compound	symmetry	case	functional	result
As1 Ba1 O6 Pd1	P312	-	DFT (PBEsol)	V/N 14.2 Å^3/atom
Heusler NbCo2Al	-	-0.8% biaxial strain in the (001) plane	MACE-MPA-0 (machine-learned potential)	strain-induced change in total energy 0.676 meV per atom; mean in-plane stress (negative in compression) -0.985 GPa